Simulation summary

CdRb4Br6(01-12) surface in R-3c, terminated by half a plane of Rb, with Br beneath, from the bulk band edges by r2SCAN+rVV10 -> CBM depth below vacuum 1.0 eV
Na3LiP2O7 in C2221, (001) surface, ending in half a plane of Na over O, from the bulk band edges by r²SCAN -> CBM depth below vacuum 0.5 eV